Calculated properties

Task: estimate the HSE06 on r²SCAN geometries result for a Ga atom (bonded to 4 O at 1.82 to 1.89 Å) (the 3rd highest in coupling of 3 such) in amorphous InGaZnO4 (cooled at 270 K/ps) (defect-free, quenched sample 6) (remark: such values missed their lab check; a learned potential made the glass).
Answer: quadrupole coupling C_Q of ⁷¹Ga 11.4 MHz